Simulation summary

compound, space group, case, method, remark, result, lab value
SnSi₃C₄, "P4̄3m, #215", -0.8% uniaxial deformation along [111], DFT (r2SCAN), without LO-TO splitting, top zone-centre optical mode 813 cm-1, -
Ce₂BeAs₂Te, "P6̄m2, #187", at a pressure of 3 GPa, DFT-PBEsol, doubtful, average DOS within approximately ±0.2 eV of the Fermi level 2.143 states/eV per atom; spin polarization P close to the Fermi level 92.25 %, -
C14 Co₂Nb, "P6₃/mmc, #194", -, TPSS, -, calculated band gap 0.00 eV, "Co2Nb (MgCu2 type, Fd-3m): band gap = 0 eV (a metal, no gap)"
Bi₂Te₂Se, -, "freestanding sheet, isotropic in-plane strain of -0.8%", PBE0@PBE, -, electron affinity χ 3.93 eV, -